crystal & symmetry & case & theory & result \\
\hline
ZrMgN2 & #166 & +2% equibiaxial strain in (0001) & DFT-HSE06 & calculated band gap 2.08 eV \\
CrRbSe2 & #160 & - & DFT-r2SCAN & formation energy per atom -0.97 eV per atom \\